First-principles data

formula, symmetry, system, functional, remark, highest Γ-point phonon frequency [cm-1]
Pd7Cu, Fm-3m, -, GGA-PBEsol, without LO-TO splitting, 250
AgCuZn2, Pmm2, -, PET-OMAD-S (machine-learned potential), without LO-TO splitting, 223
LuNi2Si2, I4/mmm, +1% uniaxial strain along [100], r²SCAN, without LO-TO splitting, 427
In6AlP6Sb, R3m, -, GGA-PBEsol, without LO-TO splitting, 423
VMo2NbC4, Cmmm, -, PET-MAD-S 1.6 (machine-learned potential), without LO-TO splitting, 623
Ga2AlBAs4, P3m1, -, GGA-PBEsol, without LO-TO splitting, 599
GeSb2S2Te2, R3m, -, LDA, without LO-TO splitting, 246
FeSi-type RuSi, -, -0.5% uniaxial strain along [110], PET-MAD-S 1.6 (machine-learned potential), without LO-TO splitting, 406
RbVSe2, I-4m2, -, GGA-PBEsol, without LO-TO splitting, 282
In2Ga3P3Te3, Pmm2, -, GGA-PBEsol, without LO-TO splitting, 360
Ta2CrIr, P4/mmm, at 16 GPa, HSEsol, without LO-TO splitting, 322
LiScNiPb, F-43m, -, rVV10, without LO-TO splitting, 362
ordered Sn0.5GeSi1.5N4, R-3m, -, GGA-PBEsol, without LO-TO splitting, 866
Mg6TeS4Se, Cm, -, GGA-PBEsol, without LO-TO splitting, 350
MgFePt2, P4/mmm, -, EAM (force field), doubtful: it relaxed to a cell whose proportions differ from the given one's by over 8%; without LO-TO splitting, 263
Pd2PtIn3, P-3m1, -, SevenNet-0 (machine-learned potential), without LO-TO splitting, 138
SbAlPAs, Cc, on the lattice of TlAlPAs, r²SCAN, without LO-TO splitting, 459
HgF, I4/mmm, -, rVV10, without LO-TO splitting, 315
Pb3SnSe4, R-3m, "-3% biaxial strain in the (0001) plane, other dimensions held", r²SCAN, without LO-TO splitting, 170
SrGeTeO6, P312, -, r2SCAN+D3(BJ)-ATM, without LO-TO splitting, 719
NbPtAl2, P4/mmm, -0.75% uniaxial strain along [001], SevenNet-l3i5 (machine-learned potential), without LO-TO splitting, 366
Hg3Be2Se5, R3m, -, SevenNet-0 (machine-learned potential), without LO-TO splitting, 511
BVO4, I-4, -, HSEsol, without LO-TO splitting, 1140
Ti3TaIn2, P4/mmm, at 10 GPa, SOGGA11, without LO-TO splitting, 258